DFT results

Al1 As3 Ga3 Sb1 (space group Pmm2) by GW (G₀W₀@HSE06) => calculated energy band gap 1.40 eV
nickel gallium germanide (NiGaGe) (space group P4/nmm) by r2SCAN => calculated energy band gap 0.00 eV
Ge3 Sc2 Se2 Te4 (space group R3m) by optPBE-vdW => D(E) averaged from about 0.4 eV below to about 0.4 eV above E_F 0.223 states/eV per atom
Pb5Se4Te (space group R-3m), -2% biaxial strain in the (0001) plane by SevenNet-0 (machine-learned potential) => strain energy E_s 3.595 meV/atom, average in-plane stress (σ_xx + σ_yy)/2 (tensile > 0) -0.940 GPa